HSE06 run on alpha-aluminum(III) oxide, Zr_Al–Ca_Al pair, charge +1, spin 1/2, about C1 symmetry, nucleus: Al with 6 O at 1.85 to 1.98 Å, 1.87 Å from the atom with the most spin (remark: the isotropic part lacks core polarization) finished: principal ²⁷Al hyperfine coupling of smallest magnitude = -10.1 MHz, aluminum-27 A-tensor principal value ranked second by magnitude = -12.0 MHz, largest-magnitude principal value of the ²⁷Al hyperfine tensor = -12.7 MHz
HSE06 run on wurtzite AlN (space group P63mc), Sb on N's site, charge +1, spin 1/2, about C3v symmetry, nucleus: Al with 4 N at 1.88 to 1.90 Å, 3.56 Å from the atom with the most spin, mean of 6 alike (remark: the isotropic part lacks core polarization) finished: principal ²⁷Al hyperfine coupling of smallest magnitude = -1.79 MHz, aluminum-27 A-tensor principal value ranked second by magnitude = -2.52 MHz, largest-magnitude principal value of the ²⁷Al hyperfine tensor = -2.68 MHz